Simulation summary

InPO4 (Cmmm) by PBEsol -> ω_max(Γ) of the simulation cell 849.4 cm⁻¹